DFT-HSE06 gives the tetragonal MgNa2Se4Sn (100) surface (No. 82) (film thickness 6.9 Å) a calculated smallest direct gap of 2.784 eV.
DFT-HSE06 predicts that the tetragonal CaSbSr (100) surface (No. 139) (film thickness 4.8 Å) has a calculated smallest direct gap of 0.765 eV.
HISS predicts that a sheet of rhombohedral PSYZn (No. 166) (2-layer) has a calculated smallest direct gap of 2.365 eV and a hole mass (harmonic mean over directions) of 0.234 m_e.
DFT-HSE06 predicts that monoclinic Ag2CdS3SeSi (No. 8) has a calculated smallest direct gap of 1.999 eV and a hole mass (harmonic mean over directions) of 0.847 m_e.
EV93 predicts that the tetragonal CN2Zn (110) surface (No. 122) (film thickness 15.5 Å) has a calculated smallest direct gap of 3.807 eV.
HISS predicts that monoclinic Ga4O8Si (No. 12) has a calculated smallest direct gap of 5.798 eV.
DFT-HSE06 predicts that the orthorhombic CaH4Pt (100) surface (No. 71) (film thickness 7.7 Å) has a calculated smallest direct gap of 2.615 eV.
PBEsol+D3(BJ) gives the hexagonal Br3CsMg (10-10) surface (No. 194) (film thickness 6.5 Å) a calculated smallest direct gap of 4.725 eV.